Compound, Symmetry, System, Functional, Remark, Result, measured
ordered In0.5Ga0.5Te, P-3m1, "ultrathin sheet, 3 monolayers", MS-B86bl, doubtful, ionization potential 4.91 eV, -
hafnium gallium nitride Hf3GaN2, P63/mmc, "neutral C interstitial, 48 atoms per supercell", LDA, -, density of states within about 0.4 eV of the Fermi level 0.363 states/eV per atom, -
intermetallic MgScPt(001) surface, Pnma, 8.3 Å thick layer, r²SCAN, -, surface energy 1.30 J/m², -
strontium copper nickel arsenide Sr2Cu3NiAs4, P-4m2, "neutral As vacancy (site 2 of 3), relative to the pure elements, supercell of 30 atoms", GGA-PBEsol, -, defect formation energy 0.85 eV, -
chalcopyrite ZnSnAs2, I-42d, "Co substituting for Zn, 1 in 10", HSE, -, calculated widest gap near the Fermi level 0.696 eV; calculated gap between filled and empty levels 0.696 eV; net spin moment of the cell 3 μB; largest spin moment on one atom 2.426 μB, undoped ZnSnAs2 (I-42d): band gap = 0.67 eV
iridium bismuth phosphide IrBiP, P21/c, "(010) surface plane, 9.4 Å thick layer", r²SCAN, -, work function 4.69 eV, -
Mo4C3Si, Pmm2, "neutral N interstitial, 32-atom cell", r2SCAN+SOC, -, density of states within about 0.4 eV of the Fermi level 0.312 states/eV per atom, -
Ba4CaZn, -, "(101) film, about 8 Å thick (on the ordered crystal's own axes)", PBEsol+D3(BJ), -, density of states within about 0.2 eV of the Fermi level 1.790 states/eV per atom, -
intermetallic Fe5Al3, Im-3m, "Pb atom occupying an Al lattice site, 1 in every 12 substituted", PBEsol+SOC, -, "density of states within about 0.4 eV of the Fermi level 1.045 states/eV per atom; net spin moment of the cell 17.2 μB; largest spin moment on one atom 2.238 μB; largest orbital moment on one atom, in size 0.050 μB", -
potassium palladium telluride K2Pd3Te4, Fmmm, "(001) surface plane, 20.2 Å thick layer", r2SCAN+SOC, -, ionization potential 3.66 eV, -
calcium zirconium phosphide CaZrP2, R-3m, "Sc atom occupying a Zr lattice site, 1 in every 7 substituted", r²SCAN, -, density of states within about 0.4 eV of the Fermi level 0.179 states/eV per atom, -
intermetallic RuPd5Pt3, Imm2, -, PET-OMat-S (machine-learned potential), -, volume 15.2 Å³ per atom, -
hafnium rhodium arsenide HfRhAs, -, "(10-10) slab, slab thickness of about 11 Å, surface indexed in the ordered cell", PBEsol+DMFT, -, calculated band gap 0.00 eV, -
intermetallic Ag3Cu4(010) surface, Cm, 6.9 Å thick layer, PET-OMAD-S (machine-learned potential), -, surface energy 1.51 J/m², -
Ni3Ge4, C2/m, "(001) surface, 14.0 Å film", r²SCAN, -, density of states within about 0.2 eV of the Fermi level 0.515 states/eV per atom, -
platinum nickel germanide PtNi6Ge, P-6m2, "neutral Ni vacancy (site 2 of 2), relative to the pure elements, supercell of 24 atoms", GGA-PBEsol, -, defect formation energy 1.15 eV, -
intermetallic TiAg3Zn12, P4/mmm, "In atom occupying an Ag lattice site (site 1 of 2), 1 in every 6 substituted", GGA-PBEsol, -, substitution energy 0.92 eV, -
W2MoVSe8, Pmm2, "Nb substituting for W (site 2 of 2), 1 in 4", rVV10, -, substitution energy -0.91 eV, -
Pt4Si, P4/nmm, "neutral Pt vacancy (12-fold site), 40-atom cell, Si-rich", GGA-PBEsol, -, defect formation energy 0.74 eV, -
Cs2CaClI3(010) surface, Immm, 6.0 Å thick layer, r²SCAN, -, surface energy 0.13 J/m², -
iron aluminum silicide Fe2AlSi, P4/mmm, -, HSE, -, density of states within about 0.4 eV of the Fermi level 0.302 states/eV per atom, -
rh-indium(III) oxide(0001) surface, -, 4.9 Å thick layer, GGA-PBEsol, -, surface energy 1.25 J/m², -
NaBH4, P42/nmc, "(001) surface, 11.6 Å film", HSE, -, surface energy 0.14 J/m², -
ordered CaPdAl2Si0.5Ge0.5, Amm2, -, GGA-PBEsol, -, bulk modulus 89 GPa, -